Calculated properties

PbZrV2O8 (P-3m1) was studied in r2SCAN shifted to the HSE06 gap, where its onset of direct absorption at 1 per μm equals 4.79 eV, its theoretical onset above band gap equals 0.30 eV, its onset of direct absorption at 10 per μm equals 4.84 eV, its direct absorption at 589 nm equals 0.00 per μm and its efficiency of an ideal solar cell 0.5 μm thick by direct absorption equals 0.0 %.